BiTeF [R$\bar{3}$m, no. 166] by r²SCAN -> enthalpy of formation -1.20 eV/atom
PtSbAs [Pca21] by HSE06 -> enthalpy of formation -0.61 eV/atom
Mn$_6$WO$_{12}$ [R$\bar{3}$, no. 148] by r²SCAN -> enthalpy of formation -2.08 eV/atom
tetragonal NdNi2Si2 [I4/mmm] by PBEsol -> enthalpy of formation -0.87 eV/atom
platinum diiodide (PtI$_2$) [I4/mmm, no. 139] by r²SCAN -> enthalpy of formation -0.18 eV/atom [experiment: PtI2 (phase not stated): formation enthalpy = -17 kJ/mol, or -0.0587 eV/atom (298.15 K)]
Fe$_7$TaO$_{12}$ [C2/m, no. 12] by r²SCAN -> enthalpy of formation -1.81 eV/atom
rock salt lanthanum monoxide [Fm$\bar{3}$m, no. 225] by r2SCAN+rVV10 -> enthalpy of formation -3.13 eV/atom
Li4CuGa2 [R-3m] by r²SCAN -> enthalpy of formation -0.24 eV/atom
Ba$_2$SrAu$_2$Al$_2$O$_5$ [P1, no. 1] by r²SCAN -> enthalpy of formation -2.57 eV/atom
platinum diphosphide (PtP$_2$) [R$\bar{3}$m, no. 166] by HSE06+D3 -> enthalpy of formation -0.55 eV/atom
TaWC$_2$ [P$\bar{6}$m2, no. 187] by r²SCAN -> enthalpy of formation -0.21 eV/atom
YRe2SiC [Cmcm] by r²SCAN -> enthalpy of formation -0.54 eV/atom